Computed values

## (100)-oriented Pd$_4$AuIn surface (C2/m, monoclinic), 4.2 Å film
r2SCAN+SOC results
work function: 4.42 eV